Simulation summary

HgInPb (space group C2/m) by GGA-PBEsol => mean bond length between the Pb site and its 8 nearest neighbours 3.189 angstrom
BaPb2Ag3O6 (space group C2/m) by r2SCAN meta-GGA => mean bond length between the Pb site and its 8 nearest neighbours 2.810 angstrom